| Formula | Symmetry | Case | Method | Remark | Result | observed |
|---|---|---|---|---|---|---|
| Pt2Au | P-3m1 | - | EAM (force field) | - | frequency of the lowest Γ-point optical mode (negative values denote imaginary frequencies) 41.18 cm-1 | - |
| InSc2Y3N6 | P2/m | - | PET-OMat-S+D3(BJ) (machine-learned potential) | - | frequency of the lowest Γ-point optical mode (negative values denote imaginary frequencies) 100.0 cm-1 | - |
| InBPSb | R3m | P = 1.5 GPa | DFT-r2SCAN | - | frequency of the lowest Γ-point optical mode (negative values denote imaginary frequencies) 67.08 cm-1 | - |
| NiCoSi4 | P4/mmm | -4.5% (001) biaxial strain | DFT-r2SCAN | - | frequency of the lowest Γ-point optical mode (negative values denote imaginary frequencies) 222.7 cm-1 | - |
| ordered Ti0.5Zr0.5S2 | P3m1 | - | DFT (LDA) | - | frequency of the lowest Γ-point optical mode (negative values denote imaginary frequencies) -76.87 cm-1 | - |
| Al6PAs2Sb3 | P3m1 | +2.25% (0001) biaxial strain | DFT-PBEsol | - | frequency of the lowest Γ-point optical mode (negative values denote imaginary frequencies) 36.28 cm-1 | - |
| CdCl2 | R-3m | -0.75% biaxial strain in the (0001) plane | PET-OMat-S+D3(BJ) (machine-learned potential) | - | frequency of the lowest Γ-point optical mode (negative values denote imaginary frequencies) 124.1 cm-1 | - |
| RuVSi | F-43m | - | MACE-MPA-0 (machine-learned potential) | - | frequency of the lowest Γ-point optical mode (negative values denote imaginary frequencies) 235.2 cm-1 | - |
| InAlPSb | Pmm2 | - | SevenNet-l3i5 (machine-learned potential) | - | frequency of the lowest Γ-point optical mode (negative values denote imaginary frequencies) 77.40 cm-1 | - |
| Sc3BSn | Pm-3m | ε = +2% along [111], all other strain components zero | DFT (LDA) | - | frequency of the lowest Γ-point optical mode (negative values denote imaginary frequencies) 118.2 cm-1 | - |
| lanthanum diiodide (LaI2) | - | 2D form | MACE-MPA-0 (machine-learned potential) | - | frequency of the lowest Γ-point optical mode (negative values denote imaginary frequencies) 65.17 cm-1 | - |
| Fe2CaP2 | I4/mmm | - | DFT-PBEsol | - | frequency of the lowest Γ-point optical mode (negative values denote imaginary frequencies) 205.2 cm-1 | - |
| rock-salt zinc monoxide | - | +0.8% (001) biaxial strain | DFT-PBEsol | - | frequency of the lowest Γ-point optical mode (negative values denote imaginary frequencies) 207.0 cm-1; mean clamped-ion dielectric constant 5.449; static refractive index n(0) averaged over directions 2.334; refractive index difference ne − no -0.001 | unstrained ZnO (wurtzite, P63mc): electronic permittivity 3.75; unstrained ZnO (zincite, P63mc): refractive index 2, size of the birefringence 0.016 (at 589 nm, uniaxial positive) |
| SnGeO4 | Cmmm | at 5 GPa | SevenNet-l3i5 (machine-learned potential) | - | frequency of the lowest Γ-point optical mode (negative values denote imaginary frequencies) 104.5 cm-1 | - |
| Zr3La4O12 | R-3 | - | MACE-MPA-0 (machine-learned potential) | - | frequency of the lowest Γ-point optical mode (negative values denote imaginary frequencies) 58.29 cm-1 | - |
| rutile GeO2 | P42/mnm | - | DFT-PBEsol | - | frequency of the lowest Γ-point optical mode (negative values denote imaginary frequencies) 142.0 cm-1 | - |
| HfSSe | P3m1 | uniaxially strained by -0.75% along [1-100] | PBE+D3(BJ) | - | frequency of the lowest Γ-point optical mode (negative values denote imaginary frequencies) 108.0 cm-1 | - |
| scandium sesquiselenide (Sc2Se3) | R-3m | - | r2SCAN+rVV10 | - | frequency of the lowest Γ-point optical mode (negative values denote imaginary frequencies) 68.20 cm-1 | - |
| Au3K3Sb2 | R-3m | ε = +1.5% along [0001], all other strain components zero | DFT-PBE | - | frequency of the lowest Γ-point optical mode (negative values denote imaginary frequencies) 27.08 cm-1 | - |
| InCu2LuO4 | P-3m1 | - | MACE-MPA-0 (machine-learned potential) | - | frequency of the lowest Γ-point optical mode (negative values denote imaginary frequencies) 33.17 cm-1 | - |
| ordered Sn0.5Si0.5O2 | P2 | - | DFT-PBE | - | frequency of the lowest Γ-point optical mode (negative values denote imaginary frequencies) 41.85 cm-1; mean clamped-ion dielectric constant 2.946; static refractive index n(0) averaged over directions 1.716 | - |
| matlockite-type yttrium oxide chloride | - | - | DFT-PBE | - | frequency of the lowest Γ-point optical mode (negative values denote imaginary frequencies) 83.37 cm-1; mean clamped-ion dielectric constant 4.257; static refractive index n(0) averaged over directions 2.063; refractive index difference ne − no -0.073 | - |
| lutetium(III) fluoride (LuF3) | P-3m1 | uniaxially strained by -2.4% along [0001] | PBE+D3 | doubtful | frequency of the lowest Γ-point optical mode (negative values denote imaginary frequencies) 90.43 cm-1 | - |
| titanium(IV) oxide (TiO2) | P4_2/nmc | - | r2SCAN+SOC | - | frequency of the lowest Γ-point optical mode (negative values denote imaginary frequencies) -69.81 cm-1 | - |
| ordered Ga0.75Al0.25As | I-42m | +1.5% (100) biaxial strain | PET-OMat-S (machine-learned potential) | - | frequency of the lowest Γ-point optical mode (negative values denote imaginary frequencies) 78.26 cm-1 | - |
| Ga3NP2 | P3m1 | - | DFT-PBEsol | - | frequency of the lowest Γ-point optical mode (negative values denote imaginary frequencies) 69.74 cm-1 | - |
| BiInSe3 | - | sheet | MACE-MPA-0 (machine-learned potential) | - | frequency of the lowest Γ-point optical mode (negative values denote imaginary frequencies) 18.72 cm-1 | - |
| α-cobalt metal | - | - | MACE-MPA-0 (machine-learned potential) | - | frequency of the lowest Γ-point optical mode (negative values denote imaginary frequencies) 151.2 cm-1 | - |
| zinc telluride (ZnTe) | - | ε = -4.5% along [110], all other strain components zero | DFT-PBE | - | frequency of the lowest Γ-point optical mode (negative values denote imaginary frequencies) 178.2 cm-1 | - |
| Zr3Si3N8 | P-6 | - | PET-OMat-S (machine-learned potential) | - | frequency of the lowest Γ-point optical mode (negative values denote imaginary frequencies) -112.5 cm-1 | - |
| VTaS5 | I4mm | - | PET-MAD-S 1.6 (machine-learned potential) | - | frequency of the lowest Γ-point optical mode (negative values denote imaginary frequencies) -88.41 cm-1 | - |
| cubic potassium metatantalate | - | -3% (001) biaxial strain | DFT-PBEsol | - | frequency of the lowest Γ-point optical mode (negative values denote imaginary frequencies) -185.5 cm-1 | - |